Computed values

* monoclinic PdHF<sub>6</sub> in C2/m, (001) biaxial strain, ε = -0.75%: r2SCAN+D3(BJ) longest distance from Pd to its first shell of neighbours 1.938 Å, strain normal to the (001) plane 0.239 %
* PdSe2 in P21/c, -3% biaxial strain in the (010) plane: rVV10 longest distance from Pd to its first shell of neighbours 2.533 Å, strain normal to the (010) plane 1.623 %